DFT results

α-cristobalite SiO2(101) with 4.9 single silanols per nm², surface O atom (bonded to Si, and to Si of the adsorbate; 0.3 Å below the adsorbate-free surface's top heavy atom) beside the adsorbed product of the step O-SiMe3* + O3 → O-SiMe2(CH2-OOOH)* (earlier: SiMe3(NMe2) binds at O-H and loses NMe2 as HNMe2), coverage 0.61 per nm²
functional: r²SCAN on r²SCAN+rVV10 geometries
remark: the product may have lower forms
initial-state Bader charge of O (no core hole): -1.64 e
O Bader charge (core-hole state, incl. hole charge): -0.92 e

monoclinic HfO2 (space group P21/c), Sn on Hf's site next to a vacancy of O, charge +2, on the O site with 3 Hf at 2.04 to 2.14 Å, atom: O with 3 Hf at 2.08 to 2.41 Å and 1 Sn at 2.13 Å, 2.1 Å from the defect
functional: r²SCAN
ground-state partial charge on oxygen from Bader analysis: -1.34 e
shift in the QTAIM atomic charge of O from its value in the defect-free crystal: 0.01 e